DFT results

[LC-ωPBE-D3(BJ)/SMD//B3LYP-D4] the aqueous cleavage of the Ge-O bond of Ge(OH)3-OSi(OH)3 (a cluster model of SiGe's oxide) by H3PO4, 3 further explicit waters, etchant at 1 mol/L, associative path (remark: this method missed its lab check): Gibbs free energy of the product complex relative to the separated reactants at 25 °C = 12.4 kJ mol⁻¹
[r2SCAN+rVV10] one Y atom on free-standing graphene with a trivacancy, at the transition state for passing through: perpendicular distance from the mid-plane of the sheet = 0.21 Å, Bader effective charge of Y, positive for electron loss = 1.91 e, d_min(Y–C) = 2.17 Å, energy required to deform the sheet = 2.40 eV